Within PBEsol, an O-for-C substitution in 3C-SiC (space group F-43m) (q = +1, spin S = 1/2) is found to have a separation between the oxygen atom and each of its 3 nearest silicon atoms of 2.01 Å, an O–Si stretching force constant for the 3 nearest Si neighbors of -1.9 eV/Å², a d(O–Si) for the 4th nearest Si atom of 2.02 Å and a bond-stretching force constant k between O and its 4th closest Si atom of -1.9 eV/Å².